Calculated properties

chromatite (calcium chromate) / an optimally tuned hybrid (PBE-based) / theoretical band gap indirectness (E_dir − Eg) from the optimally tuned hybrid 0.00 eV / optimally tuned αSR 20.6 % / spread Ω of the Wannier function used in the optimal tuning 1.07 Å²
Y2O2Se (yttrium oxyselenide) (P-3m1) / r²SCAN / modulus of rigidity (G) 68 GPa / tensile modulus 170 GPa
BeZnSe2 (I-42d) / r²SCAN+rVV10 / minimum energy separation to the next conduction band for states near the CBM 0.09 eV / effective electron mass mn* in the direction of lowest mass 0.30 mₑ / electron effective mass in the heaviest direction 0.87 mₑ / energy of the lowest opposite-spin conduction state above the conduction band minimum 0.00 eV / vertical energy gap from the conduction band edge to the next band up 0.09 eV / minimum energy spacing between the highest and second-highest valence bands near the band edge 0.00 eV
Ag5Ga (C2/m), (100) surface / r²SCAN+rVV10 / E_surf 1.13 J/m^2
AlCdAgTe3 (Cc) / r²SCAN / r2SCAN electronic dielectric constant 7.69
SnSO4 (Pnma) / r²SCAN+rVV10 / net magnetic moment μ 0.00 μB per atom
Bi2In3S7 (Cmc21) / r²SCAN+rVV10 / ρ 5.57 g/cm^3 / decomposition energy (negative if stable) 124 meV/atom / cohesive energy per atom 3.39 eV/atom / total density of states (TDOS) at EF 0.31 per eV per atom
Zn2CuCa2As3 (P63/mmc) / the study of doping limits (r²SCAN, against HSE06's band edges) / n-type doping limit below the CBM 0.57 eV / EF − EV at the p-type doping limit -0.75 eV
ThY4N4 (I4/m) / r²SCAN / crystal elongation from the Wulff construction 1 / flatness of the equilibrium crystal habit 1.12 / area fraction of the dominant facet family in the Wulff shape 54 % / weighted surface energy of the Wulff shape 1.07 J/m^2 / formation energy ΔEf for a 5 nm crystallite -1.464 eV/atom / particle sphericity from the Wulff construction 0.83
chalcopyrite AlGaAs2 / r²SCAN / formation energy per atom -0.54 eV/atom
KC3O4N3 (C2/m) / r²SCAN / formation energy per atom -0.31 eV/atom
Ba4Sb3 (I-43d) / r²SCAN+rVV10 / minimum site-exchange energy of two unlike atoms 0.79 eV